{"compound": "slab model of the orthorhombic Pca21 ZrO₂ (001) surface (free-standing, 7 cation layers)", "system": "polar axis ∥ c, adsorbate-free, P+ and P− faces refer to the as-cut slab", "method": "r²SCAN+rVV10", "remark": "not checked against measurements; the film left that phase as it relaxed, and what it became depends on the search", "excess normal force per unit width per face along the 5.06 Å cell edge (positive in tension) [N/m]": -0.07, "excess in-plane normal force per unit width per face perpendicular to the 5.06 Å cell edge (positive in tension) [N/m]": 5.38, "magnitude of the excess stress σxy per face (x along the 5.06 Å cell edge) [N/m]": 0.51}
{"compound": "a free-standing (001) film of 4 cation layers cut from tetragonal (P42/nmc) Hf0.5Zr0.5O2", "system": "indexed on a 3.6 × 3.6 × 5.2 Å cell, Hf and Zr in alternate planes, with 2 × (O replaced by 2 F) on each face per 26 Å² cell", "method": "r²SCAN+rVV10", "remark": "not checked against measurements; the film left that phase as it relaxed, and what it became depends on the search", "excess normal force per unit width per face along the 5.06 Å cell edge (positive in tension) [N/m]": 1.70, "excess in-plane normal force per unit width per face perpendicular to the 5.06 Å cell edge (positive in tension) [N/m]": -1.61, "magnitude of the excess stress σxy per face (x along the 5.06 Å cell edge) [N/m]": 0.01}